hydroxylated monoclinic HfO2(-111), with 2.3 terminal OH and 2.3 bridging OH per nm², surface Hf atom (bonded to 6 O, and to C of the adsorbate; 1.6 Å below the adsorbate-free surface's top heavy atom) beside intact adsorbed RuCp2, coverage 0.76 per nm²; r2SCAN on r2SCAN+rVV10 geometries; atoms-in-molecules (AIM) charge on Hf in the ground state: 2.65 e